Calculated properties

Crystal; Space group; System; Method; Remark; Result
zinc-blende GaAs; F-43m; N on As's site next to interstitial H, net spin 0 μB at charge +1 and 1 μB at charge 0; HISS; such values missed their lab check; "vertical emission energy if radiative (electron capture at charge +1) 0.15 eV; vertical photoionization energy (electron release from charge 0) 1.03 eV; vertical emission energy if radiative (hole capture at charge 0) 0.69 eV; vertical photoionization energy (hole release from charge +1) 1.57 eV"
monoclinic HfO2; P21/c; Y on Hf's site next to interstitial H, net spin 1 μB at charge -1 and 0 μB at charge -2, in a metastable form at charge -1; HISS; "one charge is never the lowest (negative U); the pair isn't bound at some charges; such values missed their lab check"; "vertical emission energy if radiative (electron capture at charge -1) 0.98 eV; vertical photoionization energy (electron release from charge -2) 5.04 eV"
4H-SiC; -; (S_{C} + Nᵢ) complex, on the hexagonal site of C, net spin 1 μB at charge 0 and 0 μB at charge -1, in a metastable form at charge 0; DD-r2SCAN; "one charge is never the lowest (negative U); such values missed their lab check"; "vertical emission energy if radiative (electron capture at charge 0) 1.16 eV; vertical photoionization energy (electron release from charge -1) 2.41 eV; vertical emission energy if radiative (hole capture at charge -1) 1.09 eV; vertical photoionization energy (hole release from charge 0) 2.34 eV"
α-Al₂O₃; -; Na_{Al}, net spin 2 μB at charge +2 and 3 μB at charge +1, in a metastable form at charge +1; r²SCAN; "the spin is unsure; a lower electronic state was found; one charge would lose its carrier to a band; such energies were too low in their lab check"; "vertical emission energy if radiative (electron capture at charge +2) 3.59 eV; vertical photoionization energy (hole release from charge +2) 3.56 eV"
GaN; -; (Cd_{Ga} + V_{Ga}) complex, net spin 0 μB at charge 0 and 1 μB at charge -1, in a metastable form at charge -1; DD-r2SCAN; "the same atoms are lower as another defect; a lower electronic state was found; such values missed their lab check"; "vertical emission energy if radiative (electron capture at charge 0) 0.67 eV; vertical photoionization energy (electron release from charge -1) 2.70 eV; vertical emission energy if radiative (hole capture at charge -1) 0.99 eV; vertical photoionization energy (hole release from charge 0) 3.02 eV"
C; Fd-3m, cubic; Tc_{C}, net spin 2 μB at charge +1 and 1 μB at charge 0; DD-r2SCAN; such values missed their lab check; "vertical emission energy if radiative (electron capture at charge +1) 4.12 eV; vertical photoionization energy (electron release from charge 0) 4.20 eV; vertical emission energy if radiative (hole capture at charge 0) 1.38 eV; vertical photoionization energy (hole release from charge +1) 1.46 eV"
HfSiO₄; I4₁/amd, tetragonal; Mn_{Hf}, net spin 3 μB at charge 0 and 4 μB at charge -1; r²SCAN; such energies were too low in their lab check; "vertical emission energy if radiative (electron capture at charge 0) 3.62 eV; vertical photoionization energy (hole release from charge 0) 2.37 eV"
alpha-quartz SiO₂; P3₂21, trigonal; (Mg_{Si} + V_{O}) complex, net spin 0 μB at charge 0 and 1 μB at charge -1, in a metastable form at charge 0; HSE; "it has rearranged away from the named sites; such energies were too low in their lab check"; "vertical emission energy if radiative (electron capture at charge 0) 0.69 eV; vertical photoionization energy (electron release from charge -1) 5.97 eV; vertical emission energy if radiative (hole capture at charge -1) 1.85 eV; vertical photoionization energy (hole release from charge 0) 7.13 eV"